Compound  Symmetry  Case  Method  Result
tetragonal ordered Mg₀.₇₅Hg₀.₂₅Te  I4̄2m, tetragonal  -  the study of doping limits (r2SCAN+rVV10, against HSE06's band edges)  p-type doping limit above the valence-band top 0.30 eV; n-type doping limit below the conduction-band bottom 0.34 eV; lower doping limit 0.30 eV
HgBiSb  P3m1  -  r2SCAN+rVV10  formation energy 0.0 eV per atom
rhombohedral ordered Sr₀.₂₅Ca₀.₇₅O  R3̄m, rhombohedral  -  r2SCAN meta-GGA  volume 15 Å³ per atom
ZrNb5C4  C2/m  (11-1) surface  r2SCAN meta-GGA  surface energy 2.6 J/m²
tetragonal intermetallic Fe₂CoAl₄  I4/mmm, tetragonal  (101)-oriented surface  RPBE  adsorption energy of H by RPBE -0.65 eV; adsorption energy of CH3 by RPBE 0.45 eV; adsorption energy of H less that of CH3 by RPBE -1.10 eV
tetragonal BeCdSi₂As₄  I4̄, tetragonal  Rh incorporated on the Si sublattice  r2SCAN, against HSE06's band edges  defect's donor level, below the conduction-band bottom 1.33 eV; defect's acceptor level, above the valence-band top 0.92 eV; defect's deepest level, from the nearer band edge 0.87 eV
orthorhombic magnesium cadmium sulfide Mg₂CdS₃  Cmc2₁, orthorhombic  -  HSE06 hybrid DFT  theoretical band gap 3.7 eV
monoclinic MnGeI₄  C2/m, monoclinic  (401̄)-oriented surface  r2SCAN+rVV10  surface energy 0.2 J/m²
cubic platinum indium gallium oxide PtIn₆Ga₂O₈  Fm3̄m, cubic  -  an optimally tuned hybrid with spin-orbit coupling  theoretical band gap 1.8 eV
PdSeO3  C2/m  interstitial Co  the study of a defect in HSE06 (with r2SCAN+rVV10's lattice and size correction)  defect's donor level by HSE06, below the conduction-band bottom 0.70 eV; defect's deepest level by HSE06, from the nearer band edge 0.92 eV
orthorhombic intermetallic YPd  Cmcm, orthorhombic  -  r2SCAN meta-GGA  density 7.27 g/cm³; energy above competing phases -62 meV/atom; cohesive energy 5.03 eV/atom; states at Fermi level 0.65 per eV per atom
NbPdTe2  P21/c  -  r2SCAN+rVV10  density 7.69 g/cm³; energy above competing phases 26 meV/atom; cohesive energy 4.54 eV/atom; states at Fermi level 0.35 per eV per atom
Ag3PSe4  Pmn21  interstitial H  r2SCAN, against HSE06's band edges  defect's donor level, below the conduction-band bottom 0.62 eV; defect's deepest level, from the nearer band edge 0.62 eV; defect's acceptor level, above the valence-band top 0.79 eV; formation energy of interstitial H⁺ at the valence-band top 0.82 eV
monoclinic zinc cobalt iron oxide ZnCo₃Fe₈O₁₆  Cm, monoclinic  -  r2SCAN+U  shear modulus 72 GPa; Young's modulus 192 GPa
corundum-type Mg₄Nb₂O₉  -  -  derived from HSE06, and from the study of self-trapping (r2SCAN, with the carrier's self-interaction removed), with any spin-orbit correction  theoretical band gap, with any spin-orbit shift, less the depth of the self-trapped hole's level 3.21 eV
rhombohedral silver magnesium fluoride AgMgF₃  R3̄c, rhombohedral  -  r2SCAN meta-GGA  volume 12 Å³ per atom